Simulation summary

indium bismuthide (P-6m2, #187) | WC | mean Fermi velocity: 9.393 10⁵ m/s
CuLaO₃ (R-3c, #167) | r2SCAN | reflectance at 589 nm: 43.45 % | refractive index at 589 nm: 1.219 | extinction coefficient at 589 nm: 1.923 | refractive index at 193 nm: 1.964 | extinction coefficient at 193 nm: 1.051